Q: What does r2SCAN + harmonic transition-state theory give for an O vacancy near the interface of m-HfO2(001) on a-SiO2 (1.7 Å into the monoclinic HfO2 from interface 2, total charge +1, reaction: H in the O vacancy → the vacancy + H on a nearby anion) (remark: one path at one site in one model; only H's modes are counted; no tunnelling; not checked against measurements)?
A: The kinetic isotope effect on the forward rate, hydrogen over deuterium (at 125 °C) is 1.6, the kinetic isotope effect on the forward rate, hydrogen over deuterium (at 400 °C) is 1.5, the kinetic isotope effect on the reverse rate, hydrogen over deuterium (at 125 °C) is 4.0 and the kinetic isotope effect on the reverse rate, hydrogen over deuterium (at 400 °C) is 2.4.

Task: estimate the r2SCAN + harmonic transition-state theory result for a Ge dangling bond (backed by two Si and one Ge) near the interface of SiO2 on relaxed Si0.5Ge0.5(001) (0.9 Å into the Si0.5Ge0.5 from interface 1, total charge 0, reaction: Ge-H + H2O → Ge-OH + H2) (remark: one path at one site in one model; only H's modes are counted; no tunnelling; not checked against measurements).
Answer: kinetic isotope effect on the forward rate, hydrogen over deuterium (at 125 °C) 5.5, kinetic isotope effect on the forward rate, hydrogen over deuterium (at 400 °C) 2.9, kinetic isotope effect on the reverse rate, hydrogen over deuterium (at 125 °C) 3.2 and kinetic isotope effect on the reverse rate, hydrogen over deuterium (at 400 °C) 2.4

Task: estimate the r2SCAN + harmonic transition-state theory result for a Ga dangling bond (backed by two As and one O) near the interface of Al2O3 on cation-terminated In0.5Ga0.5As(001) (0.5 Å into the In0.5Ga0.5As from interface 1, the upper cation-terminated (001) face of In0.5Ga0.5As against Al2O3, total charge -1, reaction: Ga-H → H in one of that atom's back bonds) (remark: one path at one site in one model; the bonds that change differ from those named; a carrier stays in the bands, so the reacting atoms have another charge; only H's modes are counted, with one too many at the saddle; no tunnelling; not checked against measurements).
Answer: kinetic isotope effect on the forward rate, hydrogen over deuterium (at 125 °C) 1.5 and kinetic isotope effect on the forward rate, hydrogen over deuterium (at 400 °C) 1.2

Task: estimate the r2SCAN + harmonic transition-state theory result for a Si dangling bond with three Si back-bonds in the near-interface region of Si(001) covered by HfO2 (0.7 Å into the Si from interface 2, the lower (001) face of Si against HfO2, total charge 0, reaction: Si-H + H′2 → Si-H′ + HH′) (remark: one path at one site in one model; only H's modes are counted; no tunnelling; the same calculation in HSE06 missed its lab check).
Answer: kinetic isotope effect on the forward rate, hydrogen over deuterium (at 125 °C) 2.1, kinetic isotope effect on the forward rate, hydrogen over deuterium (at 400 °C) 1.9, kinetic isotope effect on the reverse rate, hydrogen over deuterium (at 125 °C) 2.7 and kinetic isotope effect on the reverse rate, hydrogen over deuterium (at 400 °C) 2.0